Computed values

InGaZnO<sub>4</sub> (amorphous), O atom (of a hydroxyl; neighbours Zn at 1.93 Å (which has 4 O), Ga at 1.96 Å (6 O); H at 0.992 Å; 0.99 Å from the defect) at interstitial H (charge -1; as a hydroxyl; nearest metals Zn at 2.2 Å, Ga at 2.2 Å, Ga at 2.6 Å, Zn at 2.8 Å and In at 3.1 Å) by HSE06 on r²SCAN geometries (remark: such values missed their lab check; a learned potential made the glass; metals trap two of the electrons, and in HSE06 such forms are almost never as stable as charge +1; includes a lasting rearrangement of the glass; the sign means little, as η is near 1) → ¹⁷O quadrupolar coupling constant C_Q -4.61 MHz, EFG tensor asymmetry 0.95